| formula | symmetry | functional | result |
|---|---|---|---|
| TiNiBi | Pmma | r²SCAN+rVV10 | imaginary part of the interband dielectric function at 0.5 eV 62; imaginary part of the interband dielectric function at 0.75 eV 33; imaginary part of the interband dielectric function at 1 eV 22; imaginary part of the interband dielectric function at 1.25 eV 19; imaginary part of the interband dielectric function at 1.5 eV 20; imaginary part of the interband dielectric function at 2 eV 19 |
| Y2InAl2 | P4/mbm | DFT-r2SCAN | imaginary part of the interband dielectric function at 0.5 eV 31; imaginary part of the interband dielectric function at 0.75 eV 34; imaginary part of the interband dielectric function at 1 eV 37; imaginary part of the interband dielectric function at 1.25 eV 33; imaginary part of the interband dielectric function at 1.5 eV 23; imaginary part of the interband dielectric function at 2 eV 22 |
| TaFe4Al | F-43m | DFT-r2SCAN | imaginary part of the interband dielectric function at 0.5 eV 63; imaginary part of the interband dielectric function at 0.75 eV 56; imaginary part of the interband dielectric function at 1 eV 42; imaginary part of the interband dielectric function at 1.25 eV 36; imaginary part of the interband dielectric function at 1.5 eV 34; imaginary part of the interband dielectric function at 2 eV 22 |
| Cu6TiGeS8 | F-43m | DFT-r2SCAN | imaginary part of the interband dielectric function at 3 eV 7.5; imaginary part of the interband dielectric function at 5 eV 4.5 |
| VCuZnAl | P4mm | DFT-r2SCAN | imaginary part of the interband dielectric function at 3 eV 18; imaginary part of the interband dielectric function at 5 eV 10 |
| Y4RuCu2In | R-3m | DFT-r2SCAN | imaginary part of the interband dielectric function at 3 eV 13; imaginary part of the interband dielectric function at 5 eV 7.8 |
| La3Mg2Pd3 | P63/mcm | DFT-r2SCAN | imaginary part of the interband dielectric function at 3 eV 10; imaginary part of the interband dielectric function at 5 eV 6.2 |
| SrRh4Sb2 | P42/mnm | DFT-r2SCAN | imaginary part of the interband dielectric function at 3 eV 11; imaginary part of the interband dielectric function at 5 eV 5.3 |
| Sc2Pt3Ge2 | Pbam | DFT-r2SCAN | imaginary part of the interband dielectric function at 3 eV 17; imaginary part of the interband dielectric function at 5 eV 11 |
| LaNi2Pt3 | P6/mmm | DFT-r2SCAN | imaginary part of the interband dielectric function at 0.5 eV 65; imaginary part of the interband dielectric function at 0.75 eV 60; imaginary part of the interband dielectric function at 1 eV 57; imaginary part of the interband dielectric function at 1.25 eV 44; imaginary part of the interband dielectric function at 1.5 eV 34; imaginary part of the interband dielectric function at 2 eV 23 |
| Zr4PtN2 | Cmcm | DFT-r2SCAN | imaginary part of the interband dielectric function at 3 eV 10; imaginary part of the interband dielectric function at 5 eV 9.1 |
| V2Rh9Pt | P4/mmm | DFT-r2SCAN | imaginary part of the interband dielectric function at 0.5 eV 166; imaginary part of the interband dielectric function at 0.75 eV 120; imaginary part of the interband dielectric function at 1 eV 92; imaginary part of the interband dielectric function at 1.25 eV 87; imaginary part of the interband dielectric function at 1.5 eV 69; imaginary part of the interband dielectric function at 2 eV 44 |